When isolated Co adatom on an unsupported hBN monolayer is calculated with DFT-HSE06 (remark: the conduction band edge is a weakly bound state; such values missed their lab check), the (0/+) CTL below the CBM is 3.74 eV and the (-/0) CTL below the CBM is 0.75 eV.
When the N dopant at the O site of amorphous Ga-Zn-O with cation ratio Ga:Zn = 2:1 (at an O site originally bonded to Ga at 1.84 Å, Ga at 1.86 Å, Ga at 1.87 Å) is calculated with DFT-r2SCAN (remark: a learned potential made the glass; not checked against measurements, and a related check on crystals missed; a single hole may be bound too weakly; one site in one model), the (0/+) CTL below the CBM is 1.41 eV, the (-/0) CTL below the CBM is 1.28 eV, the (0/+) CTL above the VBM is 0.68 eV and the (-/0) CTL above the VBM is 0.81 eV.
When self-trapped holes (a peroxide at charge +2) in amorphous In-Ga-Zn oxide (In:Ga:Zn = 3:1:1) (on atoms within a few Å of an O site at the top of the valence band, originally bonded to Zn at 1.87 Å, Ga at 1.92 Å, In at 2.03 Å) is calculated with HISS (remark: a learned potential made the glass; not checked against measurements, and a related check on crystals missed; one site in one model), the (0/2+) CTL below the CBM is 1.51 eV and the (0/2+) CTL above the VBM is 1.38 eV.
We ran HSE06 (relaxed in HSE06) on O interstitial defect in a low-density amorphous InGaZnO4 network (5.24 g cm⁻³) (at a site where it rests at charge 0 as a peroxide ion, with O bonded to Zn at 2.11 Å, In at 2.21 Å, and O bonded to Ga at 1.90 Å, In at 2.25 Å) (remark: a learned potential made the glass; not checked against measurements, and a related check on crystals missed; one site in one model) and found that its (-/0) CTL below the CBM is 0.82 eV and its (-/0) CTL above the VBM is 1.57 eV.
When F on O's site in amorphous In-Ga-Zn oxide (In:Ga:Zn = 5:1:6) (at an O site originally bonded to In at 2.03 Å, Zn at 2.05 Å, In at 2.09 Å, Zn at 2.44 Å) is calculated with DFT-r2SCAN (remark: a learned potential made the glass; not checked against measurements; one site in one model; in a larger cell the conduction band may take its electrons), the (-/+) CTL below the CBM is -1.05 eV.
We ran HISS on the nitrogen-on-oxygen substitutional defect in Ga2O3 (amorphous) (at an O site originally bonded to Ga at 1.84 Å, Ga at 1.84 Å, Ga at 1.91 Å) (remark: a learned potential made the glass; not checked against measurements, and a related check on crystals missed; a single hole may be bound too weakly; one site in one model; may include the glass's own relaxation) and found that its (0/+) CTL below the CBM is 3.07 eV, its (-/0) CTL below the CBM is 1.96 eV, its (0/+) CTL above the VBM is 1.61 eV and its (-/0) CTL above the VBM is 2.72 eV.
When the N dopant at the O site of amorphous Ga-Zn-O with cation ratio Ga:Zn = 1:5 (at an O site originally bonded to Ga at 1.84 Å, Zn at 1.96 Å, Zn at 2.06 Å, Zn at 2.15 Å) is calculated with HISS (remark: a learned potential made the glass; not checked against measurements, and a related check on crystals missed; a single hole may be bound too weakly; one site in one model), the (0/+) CTL below the CBM is 2.12 eV, the (-/0) CTL below the CBM is 1.73 eV, the (0/+) CTL above the VBM is 1.29 eV and the (-/0) CTL above the VBM is 1.68 eV.
When hydrogen interstitial (H_i) in a-In-Ga-Zn-O with In:Ga:Zn = 2:1:3 (162-atom sample no. 7) is calculated with HISS (remark: a learned potential made the glass; not checked against measurements), the (+1/-1) transition level below the conduction band minimum (most stable site for each charge state, hydride only for charge -1) is -0.63 eV and the energy of the conduction band minimum relative to the (+1/-1) transition level, between each charge state's most favourable site is 0.08 eV.
We ran DFT-r2SCAN on interstitial O in amorphous In-Zn oxide (In:Zn = 1:2) (at a site where it rests at charge 0 as a peroxide ion, with O bonded to Zn at 1.97 Å, In at 2.09 Å, and O bonded to Zn at 2.06 Å, Zn at 2.12 Å, Zn at 2.18 Å) (remark: a learned potential made the glass; not checked against measurements, and a related check on crystals missed; the RPA puts such levels lower in energy; one site in one model) and found that its (2-/0) CTL below the CBM is 0.29 eV.
When interstitial O2 in a-InGaZnO with In:Ga:Zn = 3:2:1 (mean over sites beside voids) is calculated with HISS (remark: a learned potential made the glass; not checked against measurements, and a related check on crystals missed), the (2-/0) CTL below the CBM is 0.91 eV, the (-/0) CTL below the CBM is 1.08 eV and the (2-/-) CTL below the CBM is 0.77 eV.
We ran HISS on hydrogen interstitial (H_i) in a-In-Ga-Zn-O with In:Ga:Zn = 4:2:3 (168-atom sample no. 6) (remark: a learned potential made the glass; not checked against measurements) and found that its (+1/-1) transition level below the conduction band minimum (most stable site for each charge state, hydride only for charge -1) is -0.50 eV and its energy of the conduction band minimum relative to the (+1/-1) transition level, between each charge state's most favourable site is -0.36 eV.
When a substitutional nitrogen impurity (N_O) in amorphous In-Ga-Zn-O of composition In:Ga:Zn = 1:1:2 (at an O site originally bonded to Ga at 1.86 Å, Ga at 1.88 Å, Zn at 1.99 Å) is calculated with HISS (remark: a learned potential made the glass; not checked against measurements, and a related check on crystals missed; a single hole may be bound too weakly; one site in one model), the (-/0) CTL below the CBM is 0.96 eV and the (-/0) CTL above the VBM is 2.38 eV.